NbO (Pm-3m), (110) in-plane biaxial strain of +3%
functional: SOGGA11
lowest zone-centre optic mode frequency (negative when imaginary): 68.81 cm⁻¹

Cs2SiP2 (Ibam)
functional: PBEsol
lowest zone-centre optic mode frequency (negative when imaginary): 38.80 cm⁻¹
average high-frequency dielectric constant: 5.854
directionally averaged long-wavelength refractive index: 2.419